FeNi$_{3}$S$_{4}$ (P-43m), +3% biaxial strain in the (001) plane by DFT-LDA => total magnetic moment per atom 0.08 μB per atom